First-principles data

DFT (PBEsol) predicts that a (010)-oriented Y2Fe2CSn2 surface (C2/m) (film thickness 8.1 Å) has an avg. NN distance rNN of 2.165 Å, a film thickness measured between the outermost atomic centers of 6.674 Å and a minimum distance between any two atoms of 1.736 Å.